Computed values

At the DFT-r2SCAN level, V6SnSb (Pm-3) shows a modulus of rigidity (G) of 68.4 GPa, an elastic modulus of 182 GPa, a Poisson's coefficient ν of 0.33, a crystal density of 7.61 g cm⁻³, a modulus of hydrostatic compression of 181 GPa and an elastic anisotropy (universal index) of 1.0.
At the DFT-r2SCAN level, LaUCd2Sb2O2 (P4mm) shows a Sb 5p orbital occupancy per atom of 4.2, a band center ε_5p − EF of occupied Sb states of -3.36 eV, an O 2p orbital occupancy per atom of 4.7 and a band center ε_2p − EF of occupied O states of -5.47 eV.
At the DFT-HSE06 level, BaSn3Te4 (Cmmm) shows a calculated band gap Eg of 0.6 eV.
At the DFT-HSE06 level, BaNiScTe3 (C2/m) shows a calculated smallest direct gap of 0.70 eV.
At the DFT-r2SCAN level, Ti2PdAl8 (P4/mmm) shows a reflectivity (450 nm) of 51 %, a reflectivity (550 nm) of 50 %, a reflectivity (633 nm) of 51 % and a reflectivity (650 nm) of 50 %.
At the DFT-r2SCAN level, Pd4Pt5Cu (P4/mmm) shows a bare Drude plasma energy of 6.57 eV, a lowest of the three principal unscreened plasma energies of 5.77 eV, a plasmonic figure of merit −ε′/ε″ at 633 nm of 1.1, a percentage of solar radiation absorbed by an opaque slab of 22 %, a daylight transmittance of a 10 nm film of 20 % and an energy width ΔE of the hyperbolic window of 0.00 eV.
According to DFT-r2SCAN, SrIr4Zn8 (I4/mmm) has an abs. cross section per particle volume (small sphere in water, 400–700 nm) of 24 μm²/μm³ and an abs. cross section per particle volume (small sphere in water, 700–1350 nm) of 6.3 μm²/μm³.
At the r²SCAN+rVV10 shifted to the HSE06 gap level, Ca4AsCl5 (C2/m) shows a long-wavelength index of refraction of 1.92, a high-frequency dielectric constant of 3.68, an index of refraction at 589 nm of 2.02, a long-wavelength refractive-index anisotropy of 0.051, a double refraction for 589 nm light of 0.113 and a direct-transition absorption onset at α = 1 × 10⁴ cm⁻¹ of 2.58 eV.